orthorhombic Pt$_{2}$WV (Cmmm, orthorhombic)
functional: DFT (r2SCAN)
electron-phonon coupling constant λ: 0.600
electrons' mean free path at 300 K: 5.144 nm

orthorhombic CuNiY$_{2}$ (Amm2, orthorhombic)
functional: DFT (r2SCAN)
electron-phonon coupling constant λ: 0.315
electrons' mean free path at 300 K: 6.617 nm

cubic AuSb (Fm$\bar{3}$m, cubic)
functional: DFT (PBEsol)
remark: doubtful: two programs disagree under PBEsol
electron-phonon coupling constant λ: 0.807

hexagonal titanium arsenide (P6$_{3}$/mmc, hexagonal), +4.5% [11$\bar{2}$0] uniaxial strain
functional: DFT (r2SCAN)
electron-phonon coupling constant λ: 0.222
electrons' mean free path at 300 K: 5.633 nm